{"formula": "defect complex of an oxygen vacancy and an added nitrogen atom near the a-Al2O3/a-InGaZn4O7 heterointerface", "case": "1.9 Å deep in a-Al2O3, measured from interface 1", "xc": "HSE06", "remark": "one site in one model; a metastable level; includes a wider rearrangement of the stack; its depth differs with its charge; this method missed its lab check", "E_t − E_v (+3/+2), a-InGaZn4O7 [eV]": 2.28, "E_t − E_v (+2/+1), a-InGaZn4O7 [eV]": 1.55}
{"formula": "oxygen interstitial near the heterointerface of an amorphous HfO2 film on amorphous InGaZn4O7", "case": "site 7.1 Å into a-InGaZn4O7 as measured from interface 1, bonding partners 1 In + 1 O + 1 Zn and 1 Ga + 1 In + 1 Zn in charge states 0 and -2, respectively", "xc": "HISS", "remark": "one site in one model; a metastable level in HSE06; the glass itself may hold the carrier; the defect moves or rebonds away from this site; the same calculation in HSE06 missed its lab check", "E_t − E_v (0/-1), a-InGaZn4O7 [eV]": 2.65}